Computed values

crystal & symmetry & system & method & remark & result \\
\hline
monoclinic ordered SrSe0.2S0.8 & C2/m, no. 12 & S self-interstitial & r2SCAN+rVV10 with HSE06 band edges & - & N_unpaired (q = +2) 0.00; N_unpaired (q = +1) 1; N_unpaired (q = 0) 0.00; N_unpaired (q = -2) 0.00 \\
PrInO3 & Pnma & Mg on Pr's site & HSE & 4f levels left out & transition level ε(-/+) measured from the VBM 0.67 eV; transition level ε(-/+) measured down from the CBM 3.53 eV \\